r2SCAN+U run on CsMo2O13P3 (P2/c) finished: magnitude of CQ(Mo) = 2.17 MHz, max. NQR freq. (Mo) = 0.618 MHz
r2SCAN run on LiK3As2O7 (C2221) finished: magnitude of CQ(As) = 110 MHz, max. NQR freq. (As) = 55.3 MHz
r2SCAN run on ZrCuNaSe2S (Cmcm) finished: magnitude of CQ(Cu) = 9.63 MHz, max. NQR freq. (Cu) = 5.01 MHz, electric field gradient Vzz at Zr = 2.33 ×10²¹ V/m², (Vxx − Vyy)/Vzz at the Zr site = 0.76, magnitude of CQ(Zr) = 9.94 MHz, max. NQR freq. (Zr) = 2.74 MHz
r2SCAN run on NiCoLa3 (C2/m) finished: magnitude of CQ(Ni) = 17.7 MHz, max. NQR freq. (Ni) = 9.76 MHz
r2SCAN run on HfCr2Li3S6 (C2/m) finished: magnitude of CQ(Hf) = 475 MHz, max. NQR freq. (Hf) = 102 MHz
r2SCAN run on Ga3In2Ba3 (P63/mmc) finished: magnitude of CQ(Ga) = 9.00 MHz, max. NQR freq. (Ga) = 4.51 MHz
r2SCAN+rVV10 run on VSbS3 (Pnma) finished: magnitude of CQ(Sb) = 315 MHz, max. NQR freq. (Sb) = 93.2 MHz
r2SCAN run on MnMoTa4 (P4/mmm) finished: magnitude of CQ(Mn) = 17.0 MHz, max. NQR freq. (Mn) = 5.09 MHz